* monoclinic NbS8Se2W4 in Cm, free-standing 2D crystal, 1 monolayer: r²SCAN+rVV10 average nearest-neighbor distance 2.423 Å, separation of the outermost nuclei along the surface normal 3.472 Å, a 3.236 Å, lattice parameter b 28.03 Å
* orthorhombic Mo2S8VZr in Pmm2, Cl_{S} (next to 2 Mo and 1 V), sublattice concentration 1/16: rVV10 density of states within about 0.4 eV of the Fermi energy 0.482 states/eV per atom
* tetragonal Ba2Mg4SbSn3 in P-4m2, neutral Sn_{i}, 40-atom supercell, referenced to the pure elements: r²SCAN+SOC (remark: doubtful: it includes the strain energy of another functional's geometry) defect formation energy 2.59 eV
* hexagonal KO2Sc(11-20) in P63/mmc, 4.8-Å-thick slab: LDA ionization potential (IP) 3.63 eV
* tetragonal IrRuSi2Sr(100) in I-4m2, 12.5-Å-thick slab: r²SCAN+SOC density of states within about 0.2 eV of the Fermi energy 0.464 states/eV per atom
* tetragonal Br6Cs2FeNa in I4/mmm, neutral Na_{i}, 30-atom supercell, referenced to the pure elements: PBEsol (remark: not the ground state) defect formation energy -1.81 eV
* Pd2Al in Pnma, Fe substituting for Pd (site 2 of 2), 1 in 16: r2SCAN substitution energy 1.46 eV
* cubic SrTiO3 in Pm-3m, C substituting for O, 1 in 24: r2SCAN (remark: doubtful) max. atomic spin moment m_s 1.031 μ_B
* hexagonal Ni6TaZn in P-6m2, Al_{Zn}, sublattice concentration 1/6: HISS density of states within about 0.4 eV of the Fermi energy 0.280 states/eV per atom
* cubic AlCoMn2 in F-43m, Hf_{Mn} (next to 4 Co and 4 Mn), sublattice concentration 1/16: r2SCAN a 5.953 Å, average distance from the impurity site to the 8 nearest atoms 2.623 Å, relative change in volume per atom 2.400 %
* BeCu2Br4 in I-42m, (100) surface, 5.6 Å film: r2SCAN EA 2.86 eV
* HfAuAg in I4mm, neutral Ag vacancy, 27-atom cell: r2SCAN density of states within about 0.4 eV of the Fermi energy 0.478 states/eV per atom
* triclinic Ag3Co3NiRu in P1: PBEsol volume per atom 13.2 Å³ per atom
* tetragonal La2Rh4Sb3Zr in P-4m2, neutral Zr_{Rh} (site 3 of 3), 30-site supercell: r2SCAN mean outward relaxation of the nearest neighbours around the defect 0.118 Å, greatest distance moved by any host atom 0.509 Å
* trigonal H6MnNaRb2(11-20) in P-3m1, 8.9-Å-thick slab: rev-vdW-DF2 (remark: doubtful: it includes the strain energy of another functional's geometry) E_surf 0.31 J/m²
* Fe5PtPdNi3 in Amm2, (010) surface, 5.4 Å film: BLYP (remark: doubtful) electron spin polarization in an energy window around E_F -68.13 %
* monoclinic Co4CuNi4Ru5 in Pm: SevenNet-0 (machine-learned potential) Hill-averaged shear modulus G_H 37.75 GPa, aggregate Young's modulus Y (VRH) 106.8 GPa, max. Γ phonon freq. (computed cell) 297.6 1/cm, ΔE_mix vs. R3m Co2Ni2Cu3 and R3m Co2Ni2Ru3 55.01 meV atom⁻¹, ν_VRH 0.415, longitudinal sound velocity v_l (polycrystalline) 5.053 km/s
* MnCoSn4, (100) film, about 10 Å thick, with Al for the outermost Sn: HSE06 computed bandgap 0.00 eV
* trigonal S7TeVW3 in P3m1, Sb_{W} (site 1 of 3), sublattice concentration 1/12: PET-OMat-S (machine-learned potential) (remark: doubtful: it includes the strain energy of another functional's geometry) substitution energy 5.19 eV
* CuCdGaS3 in Cm, (010) surface, 7.7 Å film: HSE12s EA 3.61 eV
* Pb8Se3Te2S3 in P2/m: HSE12 absorption edge at α = 10 μm⁻¹ 1.835 eV, reflectance at 589 nm 47.45 %, n at 589 nm 5.267, extinction coefficient κ (λ = 589 nm) 0.901, n at 193 nm 0.780, extinction coefficient κ (λ = 193 nm) 1.588
* V5B2Ge in I4/mcm, neutral O interstitial, 32-atom cell, from the pure elements: PBEsol defect formation energy -2.73 eV
* trigonal SSb2Y3 in P-3m1: PBEsol lowest ω_opt(Γ) (< 0 if imaginary) 88.79 1/cm
* orthorhombic CsF7Y2 in Cmmm, neutral V_{F} (site 3 of 3), 40-site supercell: LDA cell spin magnetic moment 1 μ_B, max. atomic spin moment m_s 0.484 μ_B
* A15 PtTi3, Pb_{Ti}, sublattice concentration 1/24: r²SCAN+SOC substitution energy 1.20 eV
* Ca4Cu3NiSi8 in C2/m: HSE06 density of states within about 0.4 eV of the Fermi energy 0.226 states/eV per atom, ΔE_mix vs. P63/mmc CaNiSi2 and P63/mmc CaCuSi2 -5.956 meV atom⁻¹
* monoclinic Ag3CsTe2 in C2/m: HSE06 volume per atom 41.3 Å³ per atom
* tetragonal MnPt2Ta(100) in I4/mmm, 7.7-Å-thick slab: PBEsol computed bandgap 0.00 eV
* tetragonal NiTi2(110) in I4/mmm, 12.6-Å-thick slab: PBEsol work function 4.00 eV
* monoclinic fergusonite lutetium orthoniobate, P_{O} (4-fold site), P doping level: 6.25%: HSE06 a 7.243 Å, lattice parameter b 11.17 Å, unit-cell parameter c 5.134 Å, mean distance between the dopant and the closest atom 2.415 Å, relative change in volume per atom 7.386 %
* trigonal O5Sc2Zn2 in P-3m1, neutral V_{O} (next to 3 Sc and 3 Zn), 36-atom supercell, referenced to the pure elements: MACE-MPA-0 (machine-learned potential) defect formation energy 5.21 eV
* tetragonal Mn5NbV4(101) in P4/mmm, 11.3-Å-thick slab: HSE06 work function 3.88 eV